Computed values

When HfCl4 adsorbed on alpha-cristobalite SiO2(101) with a surface Cl concentration of 4.9 atoms nm⁻² (1.63 nm² of surface per supercell) is calculated with r²SCAN+rVV10 (remark: not checked against measurements), the adsorption energy for molecular (undissociated) adsorption, negative if favourable is -0.37 eV.
When H2 adsorbed on a full inhibitor layer of CF3COOH (bound by CF3COOH + NH2* → C2O2F3* + NH3; 3.4 per nm²) on a-Si3N4 surface bearing 4.3 NH2 groups and 4.3 NH groups per nm² (1.16 nm² of surface per supercell) is calculated with ωB97M-V//r²SCAN+rVV10 (remark: r2SCAN+rVV10 missed its lab check on layers' densities and losses; one patch of a glass that a learned potential made; the slab has a lower form), the adsorption energy for molecular (undissociated) adsorption, negative if favourable is -0.13 eV.
When (cyclopentadienyl)trimethoxohafnium adsorbed on a full inhibitor layer of acetic acid (bound by AcOH → C2H3O2* + ½ H2; 7.6 per nm²), less one molecule per cell, on bare Ru(0001) (1.57 nm² cell) is calculated with r²SCAN+rVV10 (remark: not checked against measurements), the adsorption energy for molecular (undissociated) adsorption, negative if favourable is -0.88 eV.
When tricarbonyl(trimethylenemethane)ruthenium adsorbed on a full inhibitor layer of acetic acid (bound by AcOH + OH* → C2H3O2* + H2O; 6.7 per nm²) on amorphous HfO2 with 6.7 OH per nm² (1.19 nm² cell) is calculated with ωB97M-V//r²SCAN+rVV10 (remark: not checked against measurements; one patch of a glass that a learned potential made), the adsorption energy for molecular (undissociated) adsorption, negative if favourable is -0.69 eV.